{"formula": "K4P3I3", "sg": "Cm", "xc": "DFT-PBE", "remark": "doubtful", "orientationally averaged effective hole mass (harmonic average) [m_e]": 2.137}
{"formula": "Na2H2SbCl", "sg": "Pm", "xc": "PBE0@PBE", "computed minimum direct band gap [eV]": 2.067}
{"formula": "hcp cadmium metal", "sg": "P63/mmc", "case": "(0001) in-plane biaxial strain of +2%", "xc": "DFT (LDA)", "remark": "doubtful", "average Fermi velocity [10⁵ m/s]": 12.40, "E_strain [meV atom⁻¹]": 5.368}
{"formula": "Ni4Cr3CaO12", "sg": "Im-3", "xc": "PBE+U", "E_f [eV/atom]": -1.6}
{"formula": "GeTiO4", "sg": "P-421m", "case": "(001) in-plane biaxial strain of +1.6%", "xc": "DFT-PBE", "lattice constant a [Å]": 4.624, "lattice constant c [Å]": 5.872, "density ρ [g/cc]": 4.881, "mean distance to the closest neighbouring atom [Å]": 1.921, "shortest O–neighbor distance in the first coordination shell [Å]": 1.907, "longest O–neighbour distance in the first coordination sphere [Å]": 2.023}
{"formula": "AlScLa2O6", "sg": "I4/m", "case": "uniaxially strained by +1% along [100]", "xc": "DFT-PBEsol", "orientationally averaged effective hole mass (harmonic average) [m_e]": 0.962, "E_strain [meV atom⁻¹]": 0.803, "stress along the uniaxial loading direction (positive for tension) [GPa]": 2.366}
{"formula": "half-Heusler FeTaSb", "xc": "DFT-r2SCAN", "orientationally averaged effective hole mass (harmonic average) [m_e]": 0.922, "VRH shear modulus G [GPa]": 98.08, "Young's modulus E in the Hill approximation [GPa]": 251.1, "C11 [GPa]": 358.9, "C12 [GPa]": 105.7}
{"formula": "MnB2", "sg": "P6/mmm", "case": "-1.5% biaxial strain in the (0001) plane", "xc": "DFT (LDA)", "net magnetization [Bohr magnetons per atom]": 0.0, "expt.": "unstrained MnB2 (P6/mmm): saturation moment per atom 0.19 μB (per Mn atom, corrected for Mn3B4 impurity)"}
{"formula": "Fe8ReW3", "sg": "P3m1", "xc": "SevenNet-0 (machine-learned potential)", "remark": "without LO-TO splitting", "ω_max(Γ) [cm-1]": 445}
{"formula": "Ba4ScSbTa2O12", "sg": "P4/mmm", "case": "-2% uniaxial strain along [110]", "xc": "DFT-PBEsol", "volume per atom [Å^3/atom]": 14}
{"formula": "ZnS (zinc(II) sulfide)", "sg": "P63/mmc", "xc": "DFT (LDA)", "energy difference ΔE with respect to the R3m phase [meV atom⁻¹]": 200.0}
{"formula": "ordered SnS0.375Se0.375Te0.25", "sg": "Pm", "xc": "DFT (LDA)", "remark": "doubtful: it includes the strain energy of another functional's geometry", "E_f [eV/atom]": -0.4}